{"formula": "BaSr3Ti4O12", "sg": "No. 123", "xc": "r2SCAN meta-GGA", "effective mass of electrons in the (001) plane [m₀]": 0.68, "electron effective mass along [001] [m₀]": 0.78}
{"formula": "MnTaO3F", "sg": "No. 2", "xc": "r2SCAN+U", "electron effective mass along [100] [m₀]": 1.1, "effective mass of electrons at an angle of 7° to the crystallographic b axis [m₀]": 7.3, "effective electron mass at 7° to the ab-plane normal [m₀]": 23}
{"formula": "Ba3MgRhO6", "sg": "No. 167", "xc": "r2SCAN meta-GGA", "effective mass of electrons in the (001) plane [m₀]": 6.2, "electron effective mass along [001] [m₀]": 4.4}
{"formula": "Li2PtH4", "sg": "No. 139", "xc": "r2SCAN meta-GGA", "effective mass of electrons in the (001) plane [m₀]": 0.32, "electron effective mass along [001] [m₀]": 0.59}
{"formula": "FeWO3F2", "sg": "Cmcm", "xc": "r2SCAN+U", "electron effective mass along [100] [m₀]": 0.81, "electron effective mass along [010] [m₀]": 8.1, "electron effective mass along [001] [m₀]": 9.6}
{"formula": "Pb2Bi2Te4S", "sg": "No. 164", "xc": "r2SCAN+rVV10", "effective mass of electrons in the (001) plane [m₀]": 0.13, "electron effective mass along [001] [m₀]": 0.68}
{"formula": "Pb2Sb2S5", "sg": "No. 62", "xc": "r2SCAN+rVV10", "electron effective mass along [010] [m₀]": 0.19, "electron effective mass along [001] [m₀]": 1.2, "electron effective mass along [100] [m₀]": 2.6}
{"formula": "SrOsO3", "sg": "No. 12", "xc": "r2SCAN meta-GGA", "me* at 9° from a [m₀]": 1.7, "electron effective mass along [010] [m₀]": 3.9, "effective electron mass at 9° to the ab-plane normal [m₀]": 6.7}
{"formula": "SrO2", "sg": "No. 15", "xc": "r2SCAN meta-GGA", "me* at 11° from a [m₀]": 0.42, "electron effective mass along [010] [m₀]": 2.2, "effective electron mass at 11° to the ab-plane normal [m₀]": 4.7}
{"formula": "Y2PdTe3", "sg": "No. 62", "xc": "r2SCAN+rVV10", "electron effective mass along [001] [m₀]": 0.48, "electron effective mass along [010] [m₀]": 0.72, "electron effective mass along [100] [m₀]": 0.81}
{"formula": "C6H9NO7S", "sg": "P-1", "xc": "r2SCAN+rVV10", "electron m* at 11° relative to [110] [m₀]": 11, "me* at 8° from c [m₀]": 25}
{"formula": "Nd6N3S4Br", "sg": "No. 62", "xc": "r2SCAN meta-GGA", "electron effective mass along [100] [m₀]": 1.4, "electron effective mass along [010] [m₀]": 1.4, "electron effective mass along [001] [m₀]": 15}
{"formula": "Y2SiO4(CO3)", "sg": "No. 2", "xc": "r2SCAN meta-GGA", "electron effective mass m* along a direction tilted 39° from the reciprocal axis a* [m₀]": 2.7, "effective mass of electrons at an angle of 42° to the crystallographic b axis [m₀]": 4.5, "me* at 24° from c [m₀]": 6.4}
{"formula": "Cs2RbPuO5", "sg": "No. 71", "xc": "r2SCAN meta-GGA", "electron effective mass along [100] [m₀]": 2.0, "electron effective mass along [010] [m₀]": 32}
{"formula": "Rb3Au2TlBi2", "sg": "No. 6", "xc": "r2SCAN+rVV10", "me* at 7° from a [m₀]": 0.39, "electron effective mass along [010] [m₀]": 0.51, "effective electron mass at 7° to the ab-plane normal [m₀]": 1.5}
{"formula": "Nd2O2S", "sg": "No. 164", "xc": "r2SCAN meta-GGA", "effective mass of electrons in the (001) plane [m₀]": 0.60, "electron effective mass along [001] [m₀]": 0.84}
{"formula": "CsHS3", "sg": "P21", "xc": "r2SCAN+rVV10", "effective electron mass at 9° to the ab-plane normal [m₀]": 0.93, "electron effective mass along [010] [m₀]": 1.2, "me* at 9° from a [m₀]": 1.5}
{"formula": "Ba2B2O5", "sg": "P-1", "xc": "r2SCAN meta-GGA", "conduction-band effective mass 6° off the ac-plane normal [m₀]": 0.50, "electron effective mass m* along a direction tilted 22° from the reciprocal axis a* [m₀]": 0.60, "electron m* at 6° relative to [101] [m₀]": 0.63}
{"formula": "KNaYCl5", "sg": "No. 15", "xc": "r2SCAN+rVV10", "me* at 2° from c [m₀]": 0.90, "electron effective mass m* along a direction tilted 2° from the reciprocal axis a* [m₀]": 9.1, "electron effective mass along [010] [m₀]": 39}
{"formula": "CsTaN2", "sg": "No. 122", "xc": "r2SCAN meta-GGA", "effective mass of electrons in the (001) plane [m₀]": 0.47, "electron effective mass along [001] [m₀]": 0.65}
{"formula": "ZnMnAl4Se8", "sg": "No. 5", "xc": "r2SCAN meta-GGA", "electron m* at 4° relative to [101] [m₀]": 0.30, "electron m* at 4° relative to [10−1] [m₀]": 0.31, "electron effective mass along [010] [m₀]": 0.41}
{"formula": "SrCaMgSbAs", "sg": "Cmc21", "xc": "r2SCAN+rVV10", "electron effective mass along [100] [m₀]": 0.15, "electron effective mass along [001] [m₀]": 0.79, "electron effective mass along [010] [m₀]": 1.0}
{"formula": "Ca2Cu3O5", "sg": "No. 71", "xc": "r2SCAN meta-GGA", "electron effective mass along [010] [m₀]": 0.96, "electron effective mass along [100] [m₀]": 9.6, "electron effective mass along [001] [m₀]": 13}
{"formula": "Ba2ScGaS5", "sg": "No. 36", "xc": "r2SCAN+rVV10", "electron effective mass along [100] [m₀]": 0.33, "electron effective mass along [001] [m₀]": 0.75, "electron effective mass along [010] [m₀]": 1.9}
{"formula": "Sr3W2O9", "sg": "No. 15", "xc": "r2SCAN meta-GGA", "electron effective mass m* along a direction tilted 2° from the reciprocal axis a* [m₀]": 1.1, "electron effective mass along [010] [m₀]": 1.4, "me* at 2° from c [m₀]": 1.8}
{"formula": "Li3Pb2PaS6", "sg": "No. 12", "xc": "r2SCAN meta-GGA", "electron effective mass along [010] [m₀]": 26, "electron m* at 12° relative to [10−1] [m₀]": 42}
{"formula": "Mg2In2Se5", "sg": "No. 164", "xc": "r2SCAN+rVV10", "effective mass of electrons in the (001) plane [m₀]": 0.15, "electron effective mass along [001] [m₀]": 0.17}
{"formula": "TlRe3S4Cl2", "sg": "P-1", "xc": "r2SCAN+rVV10", "electron effective mass along [100] [m₀]": 1.2, "effective mass of electrons at an angle of 22° to the crystallographic b axis [m₀]": 21}
{"formula": "Tl3Al13S21", "sg": "No. 8", "xc": "r2SCAN meta-GGA", "electron m* at 15° relative to [10−1] [m₀]": 1.5, "electron effective mass along [010] [m₀]": 1.8, "effective electron mass at 33° to the ab-plane normal [m₀]": 3.0}
{"formula": "SbS2", "sg": "No. 12", "xc": "r2SCAN+rVV10", "me* at 2° from c [m₀]": 0.22, "electron effective mass along [010] [m₀]": 0.54, "electron effective mass m* along a direction tilted 2° from the reciprocal axis a* [m₀]": 0.70}
{"formula": "Na3Nd3ZrSe8", "sg": "No. 166", "xc": "r2SCAN+rVV10", "effective mass of electrons in the (001) plane [m₀]": 0.48, "electron effective mass along [001] [m₀]": 1.9}
{"formula": "AgBr7", "sg": "No. 2", "xc": "r2SCAN+rVV10", "me* at 8° from c [m₀]": 0.23, "me* at 18° from a [m₀]": 1.3, "electron effective mass perpendicular to the ac plane [m₀]": 4.6}